Simulation summary

| compound | space group | case | functional | result |
|---|---|---|---|---|
| Fm-3m NaBr(110) on Fd-3m Ge(110), fit 3 | - | - | r2SCAN+rVV10 with HSE06 band edges | valence offset (film less substrate) -3.66 eV; conduction offset (film less substrate) 1.01 eV |
| KLuS2(0001) (R-3m)/Ca3GeO(110) (Imma) | - | - | r2SCAN+rVV10 | work of separation 0.765 J/m²; shortest distance across 2.81 Å; interface dipole -3.89 eV |
| CsBr(110) (Pm-3m)/TaRuSb(110) (F-43m) | - | - | r2SCAN+rVV10 | work of separation 0.834 J/m²; shortest distance across 2.79 Å; interface dipole -2.42 eV |
| ThCuAs2 | #129 | (112) facet | r2SCAN meta-GGA | work function 3.97 eV |